Computed values

- LaB6 (Pm-3m): PET-OMat-S (machine-learned potential) formation energy from the elements -0.55 eV/atom; vs experiment: formation enthalpy = -400 kJ/mol (cubic hexaboride)
- Au5Zn4Al (P4/mmm, tetragonal): PET-OMAD-S (machine-learned potential) formation energy from the elements -0.25 eV/atom
- SrPdAgAsSb (P4/nmm): r²SCAN+SOC formation energy from the elements -0.63 eV/atom
- La6Bi3PTe2 (C2/m): HSE06 formation energy from the elements -1.57 eV/atom
- ordered Sn0.25Ge0.75Se (I4/mmm, tetragonal): PET-OMat-S (machine-learned potential) formation energy from the elements -0.24 eV/atom
- CaNb2O6 (C2/m, monoclinic): MS-B86bl formation energy from the elements -2.80 eV/atom; vs experiment: CaNb2O6 (Pbcn): formation enthalpy = -2675.2 kJ/mol (298 K)
- Sc5SiTe4 (I4/m, tetragonal): r²SCAN+SOC (remark: doubtful: it includes the strain energy of another functional's geometry) formation energy from the elements -1.25 eV/atom
- Ru3In2B2 (Cmmm, orthorhombic): optB88-vdW formation energy from the elements 0.04 eV/atom
- Sr3CuPtO6 (C2/c): r2SCAN (remark: doubtful: it includes the strain energy of another functional's geometry) formation energy from the elements -2.12 eV/atom
- BaAg2Si (R3m): HSE06 formation energy from the elements -0.15 eV/atom
- Sr2Mo2CP2 (C2/m, monoclinic): MS-B86bl (remark: doubtful: it includes the strain energy of another functional's geometry) formation energy from the elements -0.52 eV/atom
- TiFe2Cd (P4/mmm): PBEsol (remark: doubtful) formation energy from the elements 0.08 eV/atom
- Cu3Sc3SiSe8 (P-4, tetragonal): r2SCAN formation energy from the elements -1.01 eV/atom
- V2MoO6 (P-31m, trigonal): MS-PBEl (remark: doubtful: it includes the strain energy of another functional's geometry) formation energy from the elements -2.15 eV/atom
- Sc2NiVO6 (R3, rhombohedral): r2SCAN formation energy from the elements -2.91 eV/atom
- MgMnNi2N (P4/mmm): LAK (remark: doubtful) formation energy from the elements -0.20 eV/atom
- RuSi2 (Immm): RPA@r²SCAN formation energy from the elements -0.28 eV/atom; vs experiment: RuSi2 (phase not stated): formation enthalpy = -16 kcal/mol (298 K)
- Mg2AlO4 (I4/mmm): r²SCAN-L (remark: doubtful: it includes the strain energy of another functional's geometry) formation energy from the elements -2.43 eV/atom
- SnAu2SbBi2 (Cm, monoclinic): r2SCAN (remark: doubtful: it includes the strain energy of another functional's geometry) formation energy from the elements 0.03 eV/atom
- Li3N (Pm-3m, cubic): RPA@r²SCAN formation energy from the elements -0.44 eV/atom; vs experiment: Li3N (P6/mmm): formation enthalpy = -164.6 kJ/mol (298 K)
- LaCu3As2 (P-3m1, trigonal): vdW-DF (remark: doubtful: it includes the strain energy of another functional's geometry) formation energy from the elements -0.43 eV/atom
- L21 MnPd2Sn: RPA@PBEsol (remark: doubtful: it includes the strain energy of another functional's geometry) formation energy from the elements -0.58 eV/atom
- Mn2Pt3Au3 (Pmmm, orthorhombic): HSE06 formation energy from the elements -0.48 eV/atom
- Sr2ZrO2Se2 (I4/mmm, tetragonal): r2SCAN formation energy from the elements -2.85 eV/atom